{"formula": "WSn2", "sg": "P6222", "xc": "DFT (PBE)", "Voigt–Reuss–Hill shear modulus [GPa]": 65.79, "Young's modulus E in the Hill approximation [GPa]": 169.0, "C11 [GPa]": 214.5, "C12 [GPa]": 70.16, "C13 [GPa]": 91.51, "C33 [GPa]": 244.5}
{"formula": "AlP (aluminum phosphide)", "sg": "P63mc, #186", "case": "using the AlAs cell parameters", "xc": "CHGNet 0.3.0 (machine-learned potential)", "Voigt–Reuss–Hill shear modulus [GPa]": 15.87, "Young's modulus E in the Hill approximation [GPa]": 37.35, "C11 [GPa]": 48.84, "C12 [GPa]": 14.86, "C13 [GPa]": 6.73, "C33 [GPa]": 28.00}
{"formula": "Hg4SSe2Te", "sg": "P3m1, #156", "case": "using the Cd4SSe2Te cell parameters", "xc": "DFT (PBE)", "Voigt–Reuss–Hill shear modulus [GPa]": 12.16, "Young's modulus E in the Hill approximation [GPa]": 33.60, "C11 [GPa]": 64.18, "C12 [GPa]": 42.28, "C13 [GPa]": 34.49, "C33 [GPa]": 76.27}
{"formula": "SnSi3", "sg": "P-4m2", "case": "on the lattice of GeSi3", "xc": "DFT (r2SCAN)", "Voigt–Reuss–Hill shear modulus [GPa]": 50.98, "Young's modulus E in the Hill approximation [GPa]": 135.1, "C11 [GPa]": 208.9, "C12 [GPa]": 73.74, "C13 [GPa]": 103.8}
{"formula": "BaSnO2S", "sg": "P4/mmm, #123", "xc": "MACE-MPA-0 (machine-learned potential)", "Voigt–Reuss–Hill shear modulus [GPa]": 47.80, "Young's modulus E in the Hill approximation [GPa]": 117.3, "C11 [GPa]": 156.6, "C12 [GPa]": 77.90, "C13 [GPa]": 26.90, "C33 [GPa]": 102.2}
{"formula": "wurtzite beryllium sulfide", "xc": "DFT (r2SCAN)", "Voigt–Reuss–Hill shear modulus [GPa]": 68.07, "Young's modulus E in the Hill approximation [GPa]": 165.5, "C11 [GPa]": 194.8, "C12 [GPa]": 56.08, "C13 [GPa]": 36.75}
{"formula": "ordered MgS0.75Te0.25", "sg": "P3m1, #156", "xc": "PET-MAD-S 1.6 (machine-learned potential)", "Voigt–Reuss–Hill shear modulus [GPa]": 18.60, "Young's modulus E in the Hill approximation [GPa]": 49.69, "C11 [GPa]": 77.43, "C12 [GPa]": 39.98, "C13 [GPa]": 36.21, "C33 [GPa]": 75.23}
{"formula": "MgCdZnO3", "sg": "P3m1", "xc": "DFT (PBEsol)", "Voigt–Reuss–Hill shear modulus [GPa]": 28.81, "Young's modulus E in the Hill approximation [GPa]": 79.99, "C11 [GPa]": 164.7, "C12 [GPa]": 90.17, "C13 [GPa]": 87.62}